Calculated properties

formula; case; method; remark; result
Ru(0001) with a (2×2) overlayer of 0.25 ML O in hcp hollow sites; "reaction Ru(EtCp)2 → C14H17Ru* + H* (by C-H scission, with the H going to the surface's O; Ru(EtCp)2 = bis(ethylcyclopentadienyl)ruthenium) at a full inhibitor layer of aniline (bound by aniline → C6H6N* + ½ H2; 4.0 per nm²), A = 1.76 nm² per cell"; optB88-vdW//r2SCAN+rVV10; "not checked against measurements; the inhibitors move aside, over an unknown barrier"; "ETS relative to the separated reactants 1.63 eV; Ea from the adsorbed state 2.48 eV; TS energy on the inhibited surface relative to that on the uninhibited surface, each at its best site 2.34 eV; final-state energy with products adsorbed, relative to reactants at infinite separation 1.17 eV"
dehydrated surface of amorphous SiO2 bearing strained, exposed Si centers and 1.4 free OH groups per square nanometer; bis(ethylbenzene)molybdenum adsorbed, A = 1.45 nm² per cell; rev-vdW-DF2//r2SCAN+rVV10; "not checked against measurements; one patch of a glass that a learned potential made; the slab has a lower form"; energy change on adsorption of the intact molecule (negative if bound) -0.97 eV